{"formula": "SnPb2SeTe2", "sg": "Cm", "case": "biaxial ε∥ = -2.25%, (100) plane", "xc": "r2SCAN", "strain energy per atom [meV atom⁻¹]": 5.489, "mean in-plane stress σ∥ (positive = tensile) [GPa]": -1.188}
{"formula": "NiCoGe2", "sg": "Pmc2_1", "case": "biaxial ε∥ = -2%, (100) plane", "xc": "PBE", "strain energy per atom [meV atom⁻¹]": 5.038, "mean in-plane stress σ∥ (positive = tensile) [GPa]": -3.258}
{"formula": "Ga8P5As3", "sg": "Pm", "case": "biaxial ε∥ = +1.5%, (100) plane", "xc": "GFN1-xTB (tight binding)", "strain energy per atom [meV atom⁻¹]": 4.152, "mean in-plane stress σ∥ (positive = tensile) [GPa]": 1.891}
{"formula": "ZnSnS2", "sg": "R3m", "case": "biaxial ε∥ = +2.4%, (0001) plane", "xc": "LDA", "strain energy per atom [meV atom⁻¹]": 9.223, "mean in-plane stress σ∥ (positive = tensile) [GPa]": 2.662}
{"formula": "Cd4Se3Te", "sg": "P3m1", "case": "-1.5% [0001] uniaxial strain", "xc": "bond-order (force field)", "strain energy per atom [meV atom⁻¹]": 1.331, "uniaxial tensile stress (negative in compression) [GPa]": -0.971}
{"formula": "GaIn3O6", "sg": "R3", "case": "biaxial ε∥ = +2.4%, (0001) plane", "xc": "r2SCAN+D3(BJ)", "strain energy per atom [meV atom⁻¹]": 15.62, "mean in-plane stress σ∥ (positive = tensile) [GPa]": 8.622}
{"formula": "NbTa3Se16I2", "sg": "F222", "case": "-1% [001] uniaxial strain", "xc": "PBEsol", "strain energy per atom [meV atom⁻¹]": 0.413, "uniaxial tensile stress (negative in compression) [GPa]": -0.469}
{"formula": "InPt4Gd", "sg": "F-43m", "case": "biaxial ε∥ = +0.75%, (001) plane", "xc": "CHGNet 0.3.0 (machine-learned potential)", "strain energy per atom [meV atom⁻¹]": 0.571, "mean in-plane stress σ∥ (positive = tensile) [GPa]": 0.655}
{"formula": "Pb2TeSeO6", "sg": "Pm", "case": "-3% [010] uniaxial strain, lateral dimensions fixed", "xc": "SevenNet-l3i5 (machine-learned potential)", "strain energy per atom [meV atom⁻¹]": 2.835, "uniaxial tensile stress (negative in compression) [GPa]": -1.806}
{"formula": "BaSbCl", "sg": "Cc", "case": "+0.5% [010] uniaxial strain", "xc": "SevenNet-0+D3(BJ) (machine-learned potential)", "remark": "doubtful: it relaxed to a cell whose proportions differ from the given one's by over 8%", "strain energy per atom [meV atom⁻¹]": 0.024, "uniaxial tensile stress (negative in compression) [GPa]": 0.031}
{"formula": "hexagonal ZnTe", "sg": "P6_3mc", "case": "(0001)-plane biaxial strain: +1%, cell clamped out of plane", "xc": "PBE", "strain energy per atom [meV atom⁻¹]": 1.701, "mean in-plane stress σ∥ (positive = tensile) [GPa]": 1.014}
{"formula": "MoWS2Se2", "sg": "Cm", "case": "+1.6% [010] uniaxial strain", "xc": "GFN1-xTB (tight binding)", "strain energy per atom [meV atom⁻¹]": 2.197, "uniaxial tensile stress (negative in compression) [GPa]": 2.389}
{"formula": "Nb2TiHf3N6", "sg": "P-3m1", "case": "biaxial ε∥ = +1.5%, (0001) plane", "xc": "PET-OMat-S (machine-learned potential)", "strain energy per atom [meV atom⁻¹]": 6.027, "mean in-plane stress σ∥ (positive = tensile) [GPa]": 5.874}
{"formula": "chalcopyrite BeSiN2", "case": "+2.4% [001] uniaxial strain", "xc": "r2SCAN", "strain energy per atom [meV atom⁻¹]": 5.011, "uniaxial tensile stress (negative in compression) [GPa]": 8.292}
{"formula": "Mg5Cd3S8", "sg": "P222", "case": "+0.5% uniaxial strain along [100]", "xc": "PBEsol", "strain energy per atom [meV atom⁻¹]": 0.042, "uniaxial tensile stress (negative in compression) [GPa]": 0.140}
{"formula": "SiGe", "sg": "Pmma", "case": "+3.6% [001] uniaxial strain, lateral dimensions fixed", "xc": "GFN1-xTB (tight binding)", "strain energy per atom [meV atom⁻¹]": 10.20, "uniaxial tensile stress (negative in compression) [GPa]": 3.827}